Calculated properties

According to HSE06, Cu_Sn in L12 SnPt₃ (1 of 8 replaced) has a density of states N(E) averaged over approximately E_F ± 0.4 eV of 0.378 states/eV per atom. According to r2SCAN, the (11-20) surface of Cr2RhN (R3m) (8.0 Å film) has a mean nearest-neighbour distance of 2.032 Å, a film thickness measured between the outermost atomic centers of 7.271 Å and a separation of the closest pair of atoms of 1.819 Å. According to r²SCAN+SOC, neutral Hᵢ in InPdCa (P31m, no. 157) (supercell of 27 atoms) has a density of states N(E) averaged over approximately E_F ± 0.4 eV of 0.482 states/eV per atom. At the SevenNet-l3i5 (machine-learned potential) level, Te_Br in YClBr₂ (C2/m, no. 12) (1 of 16 replaced) (remark: doubtful: it includes the strain energy of another functional's geometry) shows a substitution energy of 2.47 eV. At the TM level, a neutral Zr interstitial in Zr2C (P-3m1) (27-atom cell, C-rich) (remark: doubtful: it includes the strain energy of another functional's geometry) shows a defect formation enthalpy ΔH_f of 6.00 eV. According to HSEsol, the (110) face of rutile-type RuO₂ (t_film = 6.3 Å) has a workfunction of 6.25 eV. Experiment gives RuO2 (P42/mnm) a work function of 5.1 eV. According to r2SCAN, Ga_Ge in V₄GeSe₈ (F-43m, no. 216) (1 of 4 replaced) (remark: doubtful) has a total spin moment per cell of 29.15 μ_B. According to PBEsol+D3, Ga₅AlN₅P (P1, no. 1) (remark: doubtful: it includes the strain energy of another functional's geometry) has a ΔH_mix relative to Al₆N₅P (R3) and Ga₆N₅P (R3) of 3.771 meV/atom. At the LDA level, a (001) film of HfIn2 (about 13 Å thick, with Ga for the outermost In) shows a calculated band gap of 0.00 eV. According to LDA, C_S (3-fold site) in chalcostibite CuSbS₂ (Pnma, no. 62) (1 of 16 replaced) (remark: doubtful: it includes the strain energy of another functional's geometry) has a substitution energy of 4.45 eV. According to TM, Sb_As in MgSiPAs (I2₁2₁2₁, no. 24) (1 of 10 replaced) (remark: doubtful: it includes the strain energy of another functional's geometry) has a substitution energy of 0.86 eV. At the LDA level, the (010) face of Cu₂SiS₃ (Fdd2, no. 43) (t_film = 5.5 Å) (remark: doubtful: the result may owe much to the strain of another method's geometry) shows an electron affinity χ of 5.07 eV. At the r²SCAN+rVV10 level, the (001) face of CrLa₂O₆ (C2/c, no. 15) (t_film = 4.0 Å) shows an electron affinity χ of 2.79 eV. According to PET-MAD-S 1.6+D3(BJ) (machine-learned potential), a 2D slab of ordered MoSe₁.₆Te₀.₄ (Cm, no. 8) (layer count 1) has a cleavage energy of 0.44 J/m^2. According to r2SCAN, neutral Hᵢ in TaMnBa₄O₈ (Cmmm, no. 65) (supercell of 28 atoms) has a maximum displacement of a host atom from its unrelaxed position of 0.331 Å. At the r2SCAN level, the (100) surface of BaNiAuP (P4/nmm) (5.8 Å film) shows a mean nearest-neighbour distance of 2.562 Å, a film thickness measured between the outermost atomic centers of 4.886 Å and a separation of the closest pair of atoms of 2.141 Å.